First-principles data

GGA-PBEsol run on clean, 2×1-reconstructed (001) face of silicon, band of the symmetric N-H stretch of NH2 bonded to Si (one mode per cell) at the reacting site after the step NH3(g) → NH2* + H* (at the two atoms of one dimer (bare Si and bare Si)), 2.4 nm² surface cell (remark: not checked against measurements; the product may have lower forms) finished: infrared intensity (per cell, field normal to the surface) = 6.9 km/mol
ωB97M-V/SMD//B3LYP-D4 with no outer waters run on aqueous conversion of [MoCl(OH)3(H2O)2] (distorted octahedral, triplet) to [MoCl(OH)3(H2O)] (trigonal bipyramidal, triplet), equation balanced using liquid H2O (remark: not checked against measurements) finished: standard Gibbs energy change at 25 °C = -0.6 kJ/mol
r2SCAN + Landauer transport run on interstitial O at the 52.2° Σ75 asymmetric GB in bcc Mo with (3 4̄ 0)/(2 1̄1 10) planes, site no. 119 of 142 in order of increasing energy from a machine-learning potential, 0.67 solutes per nm² (remark: this method missed its lab check on pure metals' clean boundaries) finished: specific resistance added to the clean boundary's = 0.029 fΩ m², specific resistance = 0.974 fΩ m², mean electron reflection probability (incident from the (3 -4 0) grain) = 53.8 %, mean electron reflection probability (incident from the (2 -11 10) grain) = 53.1 %, Landauer conductance per area = 0.5485 ×10¹⁵ S/m²
rev-vdW-DF2 run on MoI₃ on the Si-terminated (110) surface of Mo₅Si₃ finished: zero-point energy change on adsorption = 0.03 eV, net Bader charge on the adsorbate = -0.56 e, work function change on adsorption (one adsorbate per 1.01 nm²) = 0.30 eV, highest harmonic wavenumber of the adsorbate = 220 cm-1
RPBE//rev-vdW-DF2 run on formation of adsorbed molybdenum and hydrogen atoms from adsorbed MoH on silicon-terminated hexagonal MoSi₂(101̄1) (remark: the barrier may be too low, as DFT didn't follow the whole path) finished: activation barrier from the adsorbed reactant = 0.43 eV
rev-vdW-DF2 with HSE06 band edges run on HfZrO₄ (P1̄), In atom occupying a Hf lattice site, ordered structure, atoms exchanged with the bulk elements (remark: not checked against measurements) finished: formation energy with Fermi level in mid gap = 6.34 eV, most stable charge with Fermi level in mid gap = -1 e
r²SCAN run on substitutional molybdenum on an titanium site in a-TiSi, mean across local environments, one per site (remark: not checked against measurements; a learned potential made the glass) finished: substitution energy (against bulk Mo and bulk Ti) = 0.80 eV
HSE06 ΔSCF on r2SCAN+rVV10 geometries run on α-cristobalite SiO₂ (101) with silanol number αOH = 4.9 nm⁻² (single silanols), surface O atom (bonded to H and Si, and to Al of the adsorbate; 0.1 Å below the adsorbate-free surface's top heavy atom) beside the adsorbed product of the step O-AlMe(OiPr)* + H → O-AlMe(OCMe2)* + H2 (earlier: AlMe2(OiPr) monomer binds at O-H and loses Me as CH4), at a coverage of 0.61/nm² (remark: its lab check passed, but had no case like this; the product may have lower forms) finished: core-level O 1s binding energy (from the vacuum level of the adsorbate-free surface, calibrated to one measured line) = 540.00 eV, core-level O 1s binding-energy shift (relative to the substrate's own line) = 2.05 eV
r2SCAN ΔSCF run on amorphous InGaZnO_x (In/Ga/Zn molar ratio 1/3/6), O atom (neighbours Zn at 1.91 Å (which has 3 O), Zn at 1.96 Å (5 O), In at 2.08 Å (4 O); 2.77 Å from the defect) at an O vacancy (charge 0; the missing O was bonded to 1 In, 1 Ga and 2 Zn; nearest metals Ga at 1.7 Å, Zn at 1.7 Å, Zn at 1.9 Å, In at 2.8 Å and Ga at 3.5 Å) (remark: not checked against measurements; a learned potential made the glass) finished: core-level O 1s binding-energy shift (relative to its element's mean in the defect-free film) = -0.74 eV
ωB97M-V/SMD//B3LYP-D4 run on EDA-assisted Si–Si hydrolysis step in aqueous silicon etching (cluster model SiH(SiH₃)₂-SiH₃), 3 additional explicit H₂O, etchant at 1 mol L⁻¹, associative reaction path (remark: this method missed its lab check) finished: Gibbs energy barrier at 25 °C (largest rise from the reactants or any minimum reached first) = 81.4 kJ/mol, log10 of the Eyring rate per bond in s⁻¹ (25 °C, 1 mol/L of etchant) = -1.5, log10 of the second-order Eyring rate constant per bond in L mol⁻¹ s⁻¹ (25 °C, dilute limit) = -1.5
B2GP-PLYP-D3(BJ)//ωB97X-D3(BJ) run on dissociative ionization of gaseous B(SiH₃) by electron impact yielding B⁺ + SiH₃ + 2 e⁻ (remark: not checked against measurements; a structure keeps a stray imaginary mode) finished: thermochemical threshold energy at 0 K = 10.88 eV
harmonic transition-state theory on r2SCAN+rVV10//rev-vdW-DF2 run on AlH₂(N(CH₃)₃)* → AlH(N(CH₃)₃)* + H* on W(110) (remark: the same calculation in rev-vdW-DF2 missed its lab check on barriers) finished: log10 of the forward rate constant in s⁻¹ (200 °C) = 12.8, log10 of the forward rate constant in s⁻¹ (300 °C) = 12.9, log10 of the forward rate constant in s⁻¹ (400 °C) = 13.0, log10 of the backward rate constant in s⁻¹ (300 °C, per site at unit coverages) = 10.3
rev-vdW-DF2//r2SCAN+rVV10 run on fluorinated bixbyite In2O3(111), with 3.4 F per nm², ligand transfer F* + SOCl2 → Cl* + SOFCl, which hands Cl to a top In atom (originally bonded to 3 O and 3 F), 1.78 nm² cell (remark: not checked against measurements) finished: adsorption energy before reaction (negative if bound) = -0.72 eV, reaction energy (from the separated reactants to the adsorbed products, before desorption) = 0.46 eV, reaction energy (from the separated reactants to the separated products, in the surface's lowest form found) = -0.35 eV
r²SCAN run on InGaZnO₄ in the amorphous phase, O atom (bonded to 2 In and 1 Ga; 2.64 Å from the defect) at interstitial H (charge -1; as H on metal; nearest metals Ga at 1.8 Å, In at 1.9 Å, Ga at 2.7 Å, Zn at 3.0 Å and In at 3.1 Å) (remark: not checked against measurements; a learned potential made the glass; usually not the lowest form at this charge; without the cell's charged background, about 0.2 eV higher per unit of positive charge; with the core hole its sign may differ) finished: initial-state O 1s binding-energy shift (relative to its element's mean in the defect-free film) = -0.43 eV, initial-state O 1s binding-energy shift (relative to the same atom without the defect) = -0.13 eV
rev-vdW-DF2 with HSE06 band edges run on anatase TiO₂, B at an interstitial site, chemical potentials referenced to the elemental phases (remark: a lower state may be missing; not checked against measurements) finished: formation energy with Fermi level in mid gap = -4.64 eV, most stable charge with Fermi level in mid gap = 3 e
transition-state theory on rev-vdW-DF2//r2SCAN+rVV10 run on amorphous HfO₂ with 6.7 OH/nm², reaction [C11H19O2]* + HfCp(NMe2)3 → NMe2* + [C11H19O2]Hf(C5H5)(NMe2)2* (HfCp(NMe2)3 = (cyclopentadienyl)tris(dimethylamido)hafnium) at a full inhibitor layer of 2,2,6,6-tetramethyl-3,5-heptanedione (enol) (bound by Hthd + OH* → C11H19O2* + H2O; 1.7 per nm²), less one molecule per cell,, in-plane cell area 1.19 nm², pressure of the gas 10 Pa (remark: not checked against measurements; from a constrained structure, not a true saddle; one patch of a glass that a learned potential made; with estimated vibrations) finished: log10 of the rate constant of the reaction from the adsorbed state in s⁻¹ (250 °C) = -14.0
scalar-relativistic ωB97M-V run on isolated system of one neutral arsenic atom and one neutral selenium atom, lowest-lying state found, central collision (b = 0), energy in the centre-of-mass frame (remark: not checked against measurements) finished: distance of closest approach (at 1 eV) = 1.708 Å, distance of closest approach (at 3 eV) = 1.648 Å, distance of closest approach (at 10 eV) = 1.511 Å, distance of closest approach (at 30 eV) = 1.316 Å, distance of closest approach (at 100 eV) = 1.050 Å, distance of closest approach (at 300 eV) = 0.816 Å
r2SCAN+rVV10 run on Si0.5Ge0.5(100)-(2×1), with one H on each dimer atom, after replacing 4.9 H per nm² by F, 1.23 nm² cell (remark: a rebuilt layer, which a real surface needn't reach; from a provisional projection; one random arrangement of the alloy) finished: mean F-Si ICOHP (added F bonded to 1 Si) = -8.46 eV, mean F-Si bond order ICOBI (added F bonded to 1 Si) = 0.68
RPBE ΔSCF on r2SCAN+rVV10 geometries run on Ru(0001) (clean surface), F atom (bonded to W; F-W 1.86 Å) of intact adsorbed WF6, at a coverage of 0.99/nm² (remark: not checked against measurements) finished: core-level F 1s binding-energy shift (relative to F bonded to W in gaseous WF6, after adding the adsorbate-free surface's work function) = -4.38 eV
B3LYP-D4/C-PCM run on second transition state for Si–O bond cleavage in Si(OSiH₃)(OH)₂-OSiH₃ (SiO₂ cluster model) by HF in aqueous solution, 4 further explicit waters, etchant at 1 mol/L, associative path; at this point: H transfer finished: Si-O distance (bond to the leaving group) = 1.656 Å, magnitude of the imaginary frequency = 282 cm-1
ωB97M-V without VV10//ωB97X-D3(BJ) run on gaseous SiH3(NEtMe), name: (ethylmethylamino)silane (remark: not checked against measurements) finished: mean static electronic polarizability = 11.2 Å³
HSE06-D3(BJ)//r2SCAN+rVV10 with a CCSD(T) cluster correction run on Cl-terminated Ge(111) (one Cl per surface Ge atom), etch step (*Ge)3GeCl + H2O(g) + H2O(g) → (*Ge)3Ge(OH) + HCl(g) + H2O(g) (H2O replacing Cl, with a second H2O as the proton's relay), cell area 1.25 nm² (remark: not checked against measurements) finished: co-adsorption energy of both molecules before reaction (negative if bound) = -0.40 eV, reaction energy (from the separated reactants to the separated products) = 0.54 eV, reaction energy (from the separated reactants to the adsorbed products, before desorption) = -0.01 eV, desorption energy of both gaseous products = 0.55 eV
r2SCAN+rVV10 run on amorphous Al₂O₃ with 7.2 OH/nm², reaction Mo(CO)6 → Mo(CO)5* + CO at a full inhibitor layer of butylamine (bound by BuNH2 + OH* → C4H10N* + H2O; 3.6 per nm²), less one molecule per cell,, surface cell area 1.11 nm² (remark: an unconfirmed saddle; one patch of a glass that a learned potential made; the slab has a lower form) finished: reacting Mo-O distance at the transition state = 2.70 Å, reacting Mo-C distance at the transition state = 2.89 Å
r2SCAN+rVV10 run on (100)-oriented NiO with a clean surface, etch step CH3Cl(g) → CH3 (on 1 Ni) + Cl (on 1 Ni) (CH3Cl breaking its C-Cl bond), 1.38 nm² supercell (remark: not checked against measurements; a structure isn't fully relaxed; its electronic state is in doubt; no Hubbard U) finished: activation barrier (from the adsorbed state) = 1.76 eV, transition-state energy (relative to the separated reactants) = 1.14 eV, reverse barrier = 1.16 eV, overall barrier (largest rise from any state to a later one) = 1.76 eV